Computed values

r2SCAN on r2SCAN+rVV10 geometries gives a C atom (in C4H12HfN2; bonded to 3 H and N; C-N 1.46 Å; one of 3 alike) of the adsorbed product of the step Hf(NMe2)3* → Hf(NMe2)2* + NMe2* (earlier: Hf(NMe2)4 dissociates at its bond to NMe2) on pristine TiN(100) (0.86 nm⁻² coverage) (remark: the program warned about the relaxation's electronic state; the product may have lower forms) a ground-state Bader charge of C of 0.35 e, a Bader atomic charge q(C) in the core-hole final state, hole charge counted of -0.83 e, an extra electrons in the adsorbate's Bader volumes with the core hole relative to the ground state (overestimate of charge transfer) of 0.65 and an initial-state ΔBE(C 1s) range across like atoms (max − min) of 0.14 eV.